amorphous oxide of In and Ga in the atomic ratio 1:5, O atom (bonded to 2 In and 1 Ga; 2.83 Å from the defect) at interstitial H (charge -1; as H on metal; nearest metals Ga at 1.6 Å, Ga at 1.9 Å, Ga at 2.6 Å, Ga at 2.9 Å and Ga at 3.0 Å)
functional: HSE06 on r2SCAN geometries
remark: such values missed their lab check; a learned potential made the glass; usually not the lowest form at this charge
quadrupole coupling C_Q of ¹⁷O: -5.09 MHz

the reaction Al(dmap)Cl2* → AlCl2* + dmap* on Al/Cu-terminated θ-CuAl2(101), dmap: 1-dimethylamino-2-propoxide
functional: rev-vdW-DF2
remark: this method puts whole depositions too far uphill
reaction energy (each species adsorbed separately): 0.58 eV

amorphous SiOCN (hydrogen content 11 at.%, cell composition Si40O40N18C10H14), reaction Si-N + CH3OH → Si-OCH3 + H-N of one molecule with one Si-N bond, one 1.72 Å Si-N bond singled out for a low TS, attacked Si center bearing 1 O and 3 N, outgoing N attached to 1 H and 2 Si with its other bonds 116° and 116° from the one that breaks
functional: rev-vdW-DF2 on r2SCAN+rVV10 geometries
remark: barely checked against measurements; the glass is a bond-switching model; probably about 0.2 eV too low, to judge by coupled cluster on molecules; the attacked bond doesn't fully break
transition-state energy (relative to the free gas and the empty glass): 0.06 eV
activation barrier (from the molecule's lowest state beside the bond): 0.99 eV

single adatom of Pt at a step of type A (square microfacet) on Ti(0001)
functional: transition-state theory on RPBE with PBEsol's prefactor
remark: the same calculation in r2SCAN+rVV10 missed its lab check on barriers; the prefactor is assumed, and may be tenfold off
rate per path of descending the step by exchange (25 °C): 48 s⁻¹
rate per path of descending the step by exchange (100 °C): 6600 s⁻¹
rate per path of descending the step by exchange (250 °C): 1.8e+06 s⁻¹
rate per path of descending the step by exchange (400 °C): 4e+07 s⁻¹

the reaction Rh(CH2CHCH2)(CO)2* + O* → Rh(CH2CHCH2)(CO)* + CO2* on Rh(100)
functional: harmonic transition-state theory on r2SCAN+rVV10//rev-vdW-DF2
remark: the same calculation in rev-vdW-DF2 missed its lab check on barriers; the saddle is only one stage's, and another may be higher; DFT didn't follow the whole path
log10 of the forward rate constant in s⁻¹ (200 °C, per site at unit coverages): -0.5
log10 of the forward rate constant in s⁻¹ (300 °C, per site at unit coverages): 1.8
log10 of the forward rate constant in s⁻¹ (400 °C, per site at unit coverages): 3.4
log10 of the backward rate constant in s⁻¹ (300 °C, per site at unit coverages): 5.8

cubic rhodium aluminide (Pm-3m, no. 221), [110] tensile deformation with full transverse and shear relaxation
functional: r2SCAN meta-GGA
stiffness of the softest long-wavelength acoustic wave (at 7.5% tensile strain): 0.5 GPa

Y3Al5O12 garnet, yttrium-site vanadium
functional: DD-RSH-CAM
remark: a charge may not be stable; the carriers may be the host's own; this method missed its lab check
lowest stable charge: -2 e

RuO4 on NH/Ru(10-15) at a precoverage of 8.9 NH/nm², simulation cell of 1.35 nm² in the surface plane
functional: r2SCAN+rVV10//rev-vdW-DF2
remark: the same calculation in rev-vdW-DF2 missed its lab check on clean surfaces; the layer rearranges into a higher form than its reference, and a lower one may exist
adsorption energy (negative if bound): -5.18 eV

BAs (F-43m), in shear on (001) along [110], other stresses relaxed
functional: r2SCAN meta-GGA
distance between the B-As neighbours that the load stretches most (at 17.5% shear strain): 2.226 Å
distance between the B-As neighbours that the load stretches most (at 21% shear strain): 2.273 Å
distance between the B-As neighbours that the load stretches most (at 24.5% shear strain): 2.337 Å
distance between the B-As neighbours that the load stretches most (at 26.2% shear strain): 2.380 Å
distance between the B-As neighbours that the load stretches most (at 26.7% shear strain): 2.396 Å
distance between the B-As neighbours that the load stretches most (at 27.1% shear strain): 2.410 Å

hydroxylated monoclinic HfO2(-111), with 2.3 terminal OH and 2.3 bridging OH per nm², N atom (in C9H17HfN2O3; bonded to 2 C and Hf, and to Hf of the surface; one of 2 alike) of the adsorbed product of the step O-Hf(C5H5)(NMe2)2* + O3 → O-Hf(NMe2)2(C5H5O3)* (earlier: HfCp(NMe2)3 binds at O-H and loses NMe2 as HNMe2), coverage 0.76 per nm²
functional: r2SCAN ΔSCF on r2SCAN+rVV10 geometries
remark: not checked against measurements; the product may have lower forms
core-level N 1s binding-energy shift (relative to N bonded to 2 C and Hf in gaseous HfCp(NMe2)3, a mean over 3 such atoms): 0.18 eV
initial-state part of the N 1s shift (relative to N bonded to 2 C and Hf in gaseous HfCp(NMe2)3, a mean over 3 such atoms): 1.21 eV
final-state (screening) part of the N 1s shift (relative to N bonded to 2 C and Hf in gaseous HfCp(NMe2)3, a mean over 3 such atoms): -1.03 eV

amorphous SiO2 with 4.1 F per nm², ligand transfer F* + In(CH3)3 → CH3* + InF(CH3)2, which hands CH3 to a top Si atom (originally bonded to 3 O and 1 F), 1.45 nm² cell
functional: r2SCAN+rVV10
remark: one patch of a glass that a learned potential made; the surface is metastable, as it has a lower form
length of the new C-Si bond in the product: 1.83 Å

W(CH3)6* dissociation into W(CH2)(CH3)5* and H* on the Si-terminated (112) surface of tetragonal WSi2 with 6.4 preadsorbed Cl atoms per nm², simulation cell of 1.24 nm² in the surface plane
functional: harmonic transition-state theory on RPBE//rev-vdW-DF2
remark: the surface itself rearranges; an adsorbed state may be short-lived; only a state on top of the layer, and a chemisorbed one may have been missed; the layer has a lower arrangement that the search missed; the layer rearranges into a higher form than its reference, and a lower one may exist; may include a further rebuilding of the surface; only an estimate, as no saddle converged; may be too fast, as any rise to the separated fragments isn't counted; the reactant is unbound in this method, so this means little
log10 of the forward rate constant in s⁻¹ (200 °C): -11.5
log10 of the forward rate constant in s⁻¹ (300 °C): -7.6
log10 of the forward rate constant in s⁻¹ (400 °C): -4.8

an extra Co atom in amorphous Ta3N5, charge +1, Fermi level at mid-gap, mean over cells' lowest sites
functional: DD-PBE0 on r2SCAN geometries
remark: not checked against measurements; a learned potential made the glass; the glass settled further in some cells
solution energy (against a free Co atom): -4.80 eV

the aqueous cleavage of the Si-N bond of Si(NH2)2(OH)-NHSiH3 (a cluster model of silicon nitride) by HF2⁻, 1 further explicit water, etchant at 1 mol/L, associative path
functional: PBE0-D3(BJ)/SMD//B3LYP-D4
remark: this method missed its lab check; with so few waters the separated reactants lie too high, so the etchant seems too reactive
Gibbs energy of the reactant complex relative to the separated reactants (25 °C): 10.5 kJ/mol
Gibbs energy of the first transition state relative to the separated reactants (Si-F forms, 25 °C): 56.4 kJ/mol
Gibbs energy of the first intermediate relative to the separated reactants (adduct, 25 °C): -11.6 kJ/mol
Gibbs energy of the second transition state relative to the separated reactants (H transfer, 25 °C): 51.7 kJ/mol
Gibbs energy of the second intermediate relative to the separated reactants (adduct, 25 °C): 52.7 kJ/mol
Gibbs energy of the third transition state relative to the separated reactants (H transfer, 25 °C): 52.6 kJ/mol

the reaction Ir(hfac)(CO)2* + O* → Ir(CF3C(O)CC(CF3)O)(CO)2* + OH* on Ir(111) precovered with 5.0 O per nm², 1.61 nm² cell, hfac: hexafluoroacetylacetonate
functional: r2SCAN+rVV10//rev-vdW-DF2
remark: the same calculation in rev-vdW-DF2 missed its lab check on clean surfaces' barriers
activation barrier from the separately adsorbed reactants: 1.85 eV

hexagonal boron nitride, N_{B}–B_{N} complex, at the measured lattice, charge +1, spin 1/2, about Cs symmetry, nucleus: N with 3 B at 1.41 to 1.46 Å, 2.92 Å from the atom with the most spin
functional: r2SCAN on HSE06 geometries
remark: in a test radical the isotropic part was over 25% off the all-electron value
isotropic ¹⁴N hyperfine coupling a: 3.86 MHz
axial ¹⁴N hyperfine coupling b (A∥ = a + 2b): 3.30 MHz

organosilicate glass (SiCOH) with one methyl group to three Si (modelled as Si30C10O55H30), reaction Si-CH3 + HBr → Si-Br + CH4 of one molecule with one Si-CH3 bond, at one 1.83 Å bond picked as typical, with the attacked Si bonded to 3 O and 1 C, and the leaving C to 3 H and 1 Si at angles of 109°, 111° and 112° to the bond
functional: r2SCAN+rVV10
remark: the glass is a bond-switching model
zero-point correction to the energy of the molecule beside the bond before it reacts (relative to the free gas and the empty glass): 0.05 eV
zero-point correction to the transition-state energy (relative to the free gas and the empty glass): 0.05 eV
zero-point correction to the reaction energy (from the free gas and the empty glass, with the by-product removed to the gas): 0.07 eV

initially clean Cu(111) with 6.1 O atoms added per nm², recoil ejection of O from the surface, outermost O atom with 3 O-Cu bonds to the surface, recoil along the outward surface normal, 0.66 nm² cell, 0 K
functional: r2SCAN meta-GGA
remark: this method missed its lab check on differences between elements' cohesive energies
frozen-atom removal energy (to take neutral O far away with every atom frozen): 4.48 eV

HfF4 (100), ligand transfer F* + CCl4 → Cl* + CFCl3, which hands Cl to a top Hf atom (originally bonded to 6 F), lateral cell area of 1.52 nm²
functional: HSE06-D3(BJ)//r2SCAN+rVV10
remark: not checked against measurements
energy of the most strongly bound state found (relative to the separated reactants): -0.47 eV
reaction energy (from the most strongly bound state found to the separated products): 0.44 eV

prereaction complex for the ligand exchange WH2Br3(g) + AlH3(g) → WH3Br2(g) + AlH2Br(g), in the doublet electronic state
functional: ωB97M-V//ωB97X-D3(BJ)
remark: not checked against measurements; strong spin-orbit coupling is left out
enthalpy at 298 K relative to the separated reactants: -115.5 kJ/mol

zinc-blende SiGe (F-43m), Au on Si's site, an ordered alloy, net spin 2 μB at charge +1 and 1 μB at charge 0
functional: DD-r2SCAN
remark: the spin is unsure; a lower electronic state was found; such barriers missed their lab check, and real ones can be far lower
Marcus capture barrier (electron capture at charge +1): 1.62 eV
Marcus capture barrier (hole capture at charge 0): 0.02 eV

amorphous indium hafnium oxide (In:Hf = 5:1 in atomic ratio) with interstitial hydrogen, E_F at CBM, ½H2 as reference state, 155-atom structure no. 1
functional: DD-PBE0
remark: a learned potential made the glass; not checked against measurements
formation energy at the most stable site (charge +1): -0.85 eV
formation energy at the most stable site (charge -1, counting only the hydride at -1): 0.71 eV
formation energy at the most stable site (charge -1, as a hydroxyl beside two trapped electrons): -0.10 eV

reaction Rh(CO)* → Rh* + CO* on Si-terminated MnP-type RhSi(011) (axes b < a < c) precovered with 15.2 Si per nm², simulation cell of 1.58 nm² in the surface plane
functional: rev-vdW-DF2
remark: this method missed its lab check on clean surfaces' barriers; the surface itself rearranges; the clean surface was searched harder than the layer; the top lies below the separated reactants or products
energy of the transition state less that on the clean surface, both relative to the gas: -1.26 eV

gaseous B(iPr)Cl2, name: dichloro(isopropyl)borane
functional: G0W0@ωB97X-D3(BJ)//ωB97X-D3(BJ)
binding energy of occupied level 7 (counted from the highest, with levels of like energy grouped): 14.1 eV
binding energy of occupied level 8 (counted from the highest, with levels of like energy grouped): 14.2 eV
binding energy of occupied level 9 (counted from the highest, with levels of like energy grouped): 14.9 eV
binding energy of occupied level 10 (counted from the highest, with levels of like energy grouped): 15.5 eV
binding energy of occupied level 11 (counted from the highest, with levels of like energy grouped): 16.0 eV
binding energy of occupied level 12 (counted from the highest, with levels of like energy grouped): 17.1 eV